- RbNa2TmF6 (space group No. 146), Mg incorporated on the Na sublattice (MgNa), site 3a at 0 0 0.22, in the growth that favours it most: r2SCAN with HSE06 band edges (remark: further charges may be stable) E_form (EF at midgap) -2.44 eV
- Zn2GeSiN4 (space group I-4), O on N's site, in equilibrium with the phases into which the crystal would decompose: r2SCAN with HSE06 band edges (remark: further charges may be stable) E_form (EF at midgap) 0.24 eV
- orthorhombic Ca2Si (space group No. 62), Mg incorporated on the Ca sublattice (MgCa), site 4c at 0.15 0.25 0.58, in the growth that favours it most: r2SCAN with HSE06 band edges E_form (EF at midgap) 0.21 eV
- Sc2TeO6 (space group No. 136), Mn incorporated on the Sc sublattice (MnSc), in the growth that favours it most: r2SCAN with HSE06 band edges E_form (EF at midgap) 0.49 eV